We ran r2SCAN+rVV10 on ordered ZrS1.5Te0.5 [P3m1] (keeping the Mo2S3Te lattice) and found that its mean NN distance is 2.564 Å and its average Zr-site bond length (6 nearest neighbors) is 2.608 Å.
When ordered Hf0.25Zr0.25Ti0.5GeSi [C2] (uniaxially strained by +2.4% along [100], zero transverse strain) is calculated with DFT-PBEsol, the mean NN distance is 2.668 Å, the shortest Hf–neighbor distance in the first coordination shell is 2.686 Å and the longest Hf bond length in the first coordination shell is 2.897 Å.